When LiBaCuAs2 [No. 119] is calculated with DFT (r2SCAN), the ε2 at 0.5 eV excluding the intraband (Drude) term is 8.2, the ε2 at 0.75 eV excluding the intraband (Drude) term is 9.2, the ε2 at 1 eV excluding the intraband (Drude) term is 9.0, the ε2 at 1.25 eV excluding the intraband (Drude) term is 8.6, the ε2 at 1.5 eV excluding the intraband (Drude) term is 9.6 and the ε2 at 2 eV excluding the intraband (Drude) term is 12.
We ran DFT (r2SCAN) on Hf4Ti3 [P63/m] and found that its ε2 at 3 eV excluding the intraband (Drude) term is 17 and its ε2 at 5 eV excluding the intraband (Drude) term is 8.1.
We ran DFT (r2SCAN) on Zr4GaPN2 [P-6m2] and found that its ε2 at 3 eV excluding the intraband (Drude) term is 15 and its ε2 at 5 eV excluding the intraband (Drude) term is 7.1.
When BaIn2Ga [No. 38] is calculated with DFT (r2SCAN), the ε2 at 3 eV excluding the intraband (Drude) term is 12 and the ε2 at 5 eV excluding the intraband (Drude) term is 3.7.